Calculated properties

crystal & symmetry & system & functional & remark & maximum zone-center phonon frequency (no LO-TO splitting) [cm-1] \\
\hline
CuAu-I AlGaAs$_{2}$ & - & - & PET-OMAD-S (machine-learned potential) & without LO-TO splitting & 357 \\
ZrWN2 & P-3m1 & - & PET-OMat-S (machine-learned potential) & without LO-TO splitting & 761 \\
Bi3Sb & R3m & +1.5% biaxial strain in the (0001) plane, other dimensions held & PET-OMAD-S (machine-learned potential) & without LO-TO splitting & 123 \\
Li2 O4 W1 & Fd-3m, #227 & +2.4% (001) biaxial strain, out-of-plane dimension fixed & PBEsol & without LO-TO splitting & 912 \\